TiRuNi3Si3 (Amm2)
functional: DFT (r2SCAN)
formation energy from the elements: -0.50 eV atom⁻¹

ZrAgSi2 (P4/nmm)
functional: PET-OMat-S (machine-learned potential)
remark: without LO-TO splitting
maximum zone-center phonon frequency (no LO-TO splitting): 312 cm⁻¹

Sc2Se2Te (R3m)
functional: RPA@r2SCAN
formation energy from the elements: -1.67 eV atom⁻¹

Ag2HgSiSe2Te2 (Fmm2)
functional: hybrid DFT (HSE06)
calculated Eg: 0.66 eV

Ca3MgZn2N2As2 (Pm)
functional: DFT (r2SCAN)
median optical excitation energy: 4.167 eV

Li3NbS2Se2 (Cmm2)
functional: hybrid DFT (HSE06)
formation energy from the elements: -1.21 eV atom⁻¹

C12H8N2Te4 (P-1), -1% biaxial strain in the (001) plane
functional: HSE06+D3(BJ)
calculated Eg: 0.00 eV

Mn2Hf2CSi2 (I4/mmm), spins alternating (001) planes
functional: DFT (PBEsol)
average volume per atom: 13.3 A^3/atom

NiPd2Fe (P4/mmm)
functional: DFT (PBEsol)
average volume per atom: 12.9 A^3/atom

C2H12Ga2N2 (P21/c)
functional: B3PW91
calculated Eg: 6.44 eV

MgMnSe2 (P-4m2), +2% biaxial strain in the (001) plane, other dimensions held
functional: PBEsol+DMFT
calculated Eg: 2.52 eV

YInCl6 (C2/c)
functional: HSE06+D3(BJ)
E_onset (α = 10 μm⁻¹): 5.534 eV
reflectance R at λ = 589 nm: 8.101 %
589 nm refractive index: 1.796
optical extinction coefficient at a wavelength of 589 nm: 0.000
193 nm refractive index: 2.296
optical extinction coefficient at a wavelength of 193 nm: 0.305

BeSb2 (P21/c), at 5 GPa
functional: PBEsol0
calculated Eg: 1.53 eV

NiAgAl4 (P4/mmm)
functional: DFT (r2SCAN)
ρ_calc: 4.554 g/cm^3
mean nearest-neighbour distance: 2.464 Å
lattice constant a: 4.035 Å
lattice constant c: 6.147 Å
mean distance d_avg of the 9 nearest atoms from the Al site: 2.697 Å

SiGe (P3m1)
functional: hybrid DFT (HSE06)
bulk modulus B: 85 GPa

InGaB4As6 (Cm), -1% uniaxial strain along [001]
functional: DFT (r2SCAN)
calculated Eg: 0.49 eV